First-principles data

| compound | space group | case | method | remark | Voronoi spin population of the atom [electrons] |
|---|---|---|---|---|---|
| o-HfO$_2$ | Pca2$_1$, #29 | substitutional Sr on the Hf site (Sr$_{\mathrm{Hf}}$), charge -1, spin 1/2, about C1 symmetry, nucleus: Hf with 7 O at 2.04 to 2.25 Å, 3.11 Å from the atom with the most spin | r2SCAN on HSE06 geometries | this charge is never the stable one; the electron may be partly the host's own | -0.005 |
| c-In$_2$O$_3$ | - | pair made of substitutional N on the O site and substitutional Mg on the In site (N$_{\mathrm{O}}$–Mg$_{\mathrm{In}}$), charge +1, spin 1/2, on the In site with 6 O at a mean 2.19 Å, about C1 symmetry, nucleus: In with 5 O at 2.12 to 2.24 Å and 1 N at 2.29 Å, 2.29 Å from the atom with the most spin | r2SCAN on HSE06 geometries | - | -0.003 |
| ordered Hf$_{0.5}$Zr$_{0.5}$O$_2$ | Pc, #7 | pair made of substitutional Ti on the Hf site and substitutional Sc on the Hf site (Ti$_{\mathrm{Hf}}$–Sc$_{\mathrm{Hf}}$), polar orthorhombic phase, Hf and Zr in alternate (001) planes, charge 0, spin 1/2, about C1 symmetry, nucleus: Zr with 7 O at 2.02 to 2.29 Å, 2.28 Å from the atom with the most spin | r2SCAN on HSE06 geometries | a lower, rearranged state exists | -0.008 |
| 4H-SiC | - | pair made of the C self-interstitial and substitutional vanadium on the Si site, 4H polytype, charge 0, spin 1/2, on the quasi-cubic site of Si, about Cs symmetry, nucleus: V with 5 C at 1.87 to 2.04 Å, part of the defect and with the most spin | PBEsol on HSE06 geometries | - | 0.505 |